DFT results

Within EAM (force field), Co2Pt2Ni3 [I4/mmm] is found to have an incompressibility of 180 GPa. A neutral missing rhodium atom (5-fold site) in tetragonal Sr₂Rh₃PtGa₄ [#115] (30-atom cell) was studied in DFT (r2SCAN), where its mean outward displacement of first-shell atoms from the defect site equals 0.039 Å and its largest displacement magnitude among host-lattice atoms equals 0.163 Å. trigonal Co₄NiCu(11-20) [#156] (6.1 Å film) was studied in hybrid DFT (HSE06) (remark: doubtful: it includes the strain energy of another functional's geometry), where its surface energy σ equals 1.62 J m⁻². A neutral missing nickel atom (next to 2 Ag, 1 Au, 3 In and 4 Ni) in trigonal Ni₆AuAg₃In₂ [#156] (36-atom cell) was studied in DFT (r2SCAN), where its mean outward displacement of first-shell atoms from the defect site equals -0.037 Å and its largest displacement magnitude among host-lattice atoms equals 0.169 Å. Silver incorporated on the rhodium sublattice in cubic V₆RhGa [#200] (1 in 4) was studied in PET-OMat-S (machine-learned potential), where its ΔE_sub equals 2.37 eV. Within DFT (LDA), orthorhombic Ta₅Ru(010) [#65] (6.8 Å film) is found to have a work function Φ of 4.68 eV. hexagonal PdNi₅ [#189] was studied in DFT-PBEsol, where its speed of sound (shear waves, polycrystal) equals 2.733 km/s and its Debye temperature derived from elastic moduli equals 408.9 K. As substituting for S (site 2 of 2) in Cu2B2S3Se [C2] (1 in 12) was studied in DFT-PBEsol (remark: doubtful: the moment doesn't fit the electron count, so bands are partly filled on this k-mesh), where its net spin magnetization integrated over the cell equals 0.889 Bohr magnetons and its maximum site-projected spin moment equals 0.116 Bohr magnetons. Within HISS, tetragonal GaAl₂N₃(100) [#119] (6.3 Å film) is found to have an electron affinity χ of 2.78 eV. Rh substituting for Zr in ZrTiSe4 [P2/m] (1 in 4) was studied in DFT (r2SCAN), where its density of states within about 0.4 eV of the Fermi energy equals 0.246 states/eV per atom. Within DFT-PBEsol, Sn substituting for Ga (12-fold site) in AgGa6 [P4/mmm] (1 in 24) is found to have a density of states within about 0.4 eV of the Fermi energy of 0.370 states/eV per atom. La3IrPt [C2/m] was studied in DFT-PBEsol, where its frequency of the lowest Γ-point optical mode (negative values denote imaginary frequencies) equals 32.43 cm^-1. The (001) surface of KNaRu2O6 [C2/c] (6.8 Å film) was studied in DFT-PBEsol (remark: not the ground state), where its magnetic moment equals 0.10 μB/atom. A (001)-oriented film of RbTiSe₂ (about 8 Å thick (on the ordered crystal's own axes), with Te for the outermost Se) was studied in DFT (LDA), where its electron affinity χ equals 4.24 eV. Within HSEsol, tetragonal CsK₂I₃ [#139] is found to have an incompressibility of 11 GPa. A neutral missing selenium atom in tetragonal LaAgOSe [#129] (32-atom cell, from the pure elements) was studied in PET-OMat-S (machine-learned potential), where its formation energy E_f equals 1.99 eV.